Simulation summary

We ran PBE+U on monoclinic KCr2TiF11 (space group C2/m) and found that its max. atomic spin moment m<sub>s</sub> is 2.910 μ_B. We ran GGA-PBE on MnSb<sub>2</sub>W (space group P-3m1, #164) and found that its max. atomic spin moment m<sub>s</sub> is 3.017 μ_B.